Calculations on the aqueous-phase reaction of the OH⁻ anion with the cyclic silicon nitride cluster Si(OH)2NH(SiH2NH) that breaks the Si–N bond of Si(OH)2-NH (3 added explicit waters, c(etchant) = 1 mol/L, direct no-adduct path instead of the lowest path located) with ωB97M-V/SMD//B3LYP-D4 (remark: this method missed its lab check; ωB97M-V's Si-N barriers are far below those from measured etch rates) yield a Gibbs energy of activation at 25 °C taken as the largest increase from the reactants or any preceding minimum of 47.5 kJ mol⁻¹.

Calculations on the aqueous cleavage of the Si-Si bond of SiH(OSiH3)2-SiH3 (a cluster model of silicon's native oxide) by F⁻ (3 additional explicit water molecules, 1 M etchant, associative pathway, not the lowest path found) with DLPNO-CCSD(T)/CBS//B3LYP-D4 plus ωB97M-V/SMD solvation (remark: this method missed its lab check; rough, as a constrained structure stands in for a saddle) yield a Gibbs energy of activation at 25 °C taken as the largest increase from the reactants or any preceding minimum of 67.3 kJ mol⁻¹.

Calculations on the SiHF2-SiH3 + HO2⁻ reaction in water (Si–Si bond oxidation, silicon cluster model) (3 further explicit waters, etchant at 1 mol/L, a second alternative to the lowest path found, multistep oxidation) with ωB97M-V/C-PCM//B3LYP-D4 (remark: this method missed its lab check; rough, as a constrained structure stands in for a saddle) yield a Gibbs energy of activation at 25 °C taken as the largest increase from the reactants or any preceding minimum of 77.3 kJ mol⁻¹.

With ωB97M-V/SMD//B3LYP-D4, we obtain for the aqueous cleavage of the Si-C bond of SiF3-CH3 (a cluster model of a low-k organosilicate) by F⁻ with NH4⁺ (3 further explicit waters, etchant at 1 mol/L, its parts already together, associative path) (remark: this method missed its lab check) a Gibbs energy of activation at 25 °C taken as the largest increase from the reactants or any preceding minimum of 127.7 kJ mol⁻¹ and a log10 of the Eyring rate constant per bond (s⁻¹) at 25 °C and 1 M preassociated etchant of -9.6.

Calculations on the breaking of the Sc-O bond in a cluster model of Sc2O3, Sc(OH)2(H2O)-OSc(OH)2(H2O), by HF with H3O⁺ participation in the aqueous phase (3 extra explicit H2O, [preassociated etchant] = 1 M, via initial coordination of the entering group to the metal) with ωB97M-V/SMD//B3LYP-D4 (remark: this method missed its lab check; the metal has fewer neighbors than in many solids, so may react far more easily than its film; the metal may hold too few waters; ωB97M-V's barriers on metals are below measured ones; forms with a further bridge, which can be much lower, were left out) yield a Gibbs energy of activation at 25 °C taken as the largest increase from the reactants or any preceding minimum of 58.4 kJ mol⁻¹ and a log10 of the Eyring rate constant per bond (s⁻¹) at 25 °C and 1 M preassociated etchant of 2.6.

With ωB97M-V/SMD//B3LYP-D4, we obtain for the aqueous cleavage of the Si-O bond of Si(NHSiH3)2(OH)-OSiH3 (a cluster model of silicon oxynitride) by HF (3 further explicit waters, etchant at 1 mol/L, associative path) (remark: this method missed its lab check) a Gibbs energy of activation at 25 °C taken as the largest increase from the reactants or any preceding minimum of 52.7 kJ mol⁻¹, a decadic logarithm of the Eyring–Polanyi rate per bond in s⁻¹ at 25 °C with etchant at 1 mol dm⁻³ of 3.6 and a log_10 of the per-bond second-order Eyring rate constant (M⁻¹ s⁻¹) at 25 °C in the dilute limit of 3.6.

With ωB97M-V/SMD//B3LYP-D4, we obtain for Si–Si bond scission by OH⁻ in water for the silicon model cluster SiH2F–SiH3 (3 additional explicit water molecules, 1 M etchant, associative pathway, not the lowest path found) (remark: this method missed its lab check; rough, as a constrained structure stands in for a saddle) a Gibbs energy of activation at 25 °C taken as the largest increase from the reactants or any preceding minimum of 36.1 kJ mol⁻¹.

Calculations on wet-chemical Si-H bond oxidation by aqueous H2O2 in a SiH2(SiH3)-H cluster representing silicon (microsolvated by 3 additional waters, 1 mol/L etchant, concerted oxidation) with ωB97M-V/SMD//B3LYP-D4 (remark: this method missed its lab check) yield a Gibbs energy of activation at 25 °C taken as the largest increase from the reactants or any preceding minimum of 145.2 kJ mol⁻¹, a decadic logarithm of the Eyring–Polanyi rate per bond in s⁻¹ at 25 °C with etchant at 1 mol dm⁻³ of -12.6 and a log_10 of the per-bond second-order Eyring rate constant (M⁻¹ s⁻¹) at 25 °C in the dilute limit of -12.6.